Calculated properties

amorphous InGaZnO4 of low density (5.53 g/cm³), In atom (bonded to 6 O at 2.11 to 2.32 Å) (the higher in coupling of 2 such), defect-free, quenched sample 5
functional: LAK on r²SCAN geometries
remark: such values missed their lab check, which had only other elements; a learned potential made the glass; the sign means little, as η is near 1
quadrupole coupling C_Q of ¹¹⁵In: 137 MHz